Calculated properties

crystal & symmetry & functional & remark & result \\
\hline
Ta$_{5}$Si$_{3}$ (101) (I4/mcm)/Pt$_{2}$Ge (11$\bar{2}$1) (P$\bar{6}$2m) & - & r²SCAN+rVV10 & - & work per unit area to separate the interface into two free surfaces 4.03 J/m^2; smallest cross-interface atomic separation 2.40 Å; work function of Ta$_{5}$Si$_{3}$ minus that of Pt$_{2}$Ge -1.38 eV \\
Cu$_{2}$GeTe$_{3}$ (101) (Imm2) contact on ZnS (111)A (F$\bar{4}$3m) & - & r²SCAN+rVV10 with HSE06 band edges & this method failed a lab check: a barrier's change between two metals on one substrate & n-type Schottky barrier 1.92 eV; p-type Schottky barrier 1.48 eV \\
film of niobium phosphide (101) (I4$_1$md) on potassium hexachloroplatinate (111) (Fm$\bar{3}$m) & - & r²SCAN+rVV10 & this method failed a lab check: work of separation & work per unit area to separate the interface into two free surfaces 1.47 J/m^2 \\
rhombohedral SiTe & R3m & r²SCAN+rVV10 & - & ΔE$_{f}$ 0.2 eV/atom \\
trigonal FeGe$_{3}$Mn$_{4}$(10$\bar{1}$0) slab & P$\bar{3}$1m & r2SCAN meta-GGA & - & specific surface energy 1.4 J/m^2 \\
I4/mmm HfH2(101) on Fm-3m Ag(100) & - & r²SCAN+rVV10 & - & work per unit area to separate the interface into two free surfaces 2.02 J/m^2; smallest cross-interface atomic separation 2.12 Å; work function of HfH$_{2}$ minus that of Ag -0.465 eV \\
Cd (0001)/Sc$_{2}$Si$_{2}$O$_{7}$ (111) (thortveitite type) stack & - & r²SCAN+rVV10 & - & interlayer distance at the interface 2.58 Å \\
Au (100) (Fm$\bar{3}$m) contact on CaSc$_{2}$O$_{4}$ (001) (Pnma) & - & r²SCAN+rVV10 with HSE06 band edges & this method failed a lab check: a barrier's change between two metals on one substrate & n-type Schottky barrier 2.43 eV; p-type Schottky barrier 2.76 eV \\
CaSnO$_{3}$ (01$\bar{1}$2) (R$\bar{3}$)/CrN (100) (Fm$\bar{3}$m) heterojunction & - & r²SCAN+rVV10 with HSE06 band edges & - & valence band offset (CaSnO$_{3}$ relative to CrN) -2.94 eV; conduction band offset (CaSnO$_{3}$ relative to CrN) 0.245 eV \\
Al–InGaAs$_{2}$ (001) interface & - & r²SCAN with HSE06 band edges & this method failed a lab check: a barrier's change between two contacts on one III–V crystal; this method failed a lab check: a barrier's change between two nitrides or other such compounds on Si or Ge & n-type Schottky barrier -0.0669 eV; p-type Schottky barrier 0.586 eV \\
W (100) (Pm$\bar{3}$n)/PbSe (100) (Fm$\bar{3}$m) & - & r²SCAN+rVV10 & this method failed a lab check: work of separation & work per unit area to separate the interface into two free surfaces 2.18 J/m^2 \\
ZrS$_{3}$ (001) (P2$_{1}$/m)/InSe (0001) (R3m) & - & r²SCAN+rVV10 & - & work per unit area to separate the interface into two free surfaces 0.290 J/m^2; smallest cross-interface atomic separation 3.64 Å; dipole-induced potential shift at the interface -0.0302 eV \\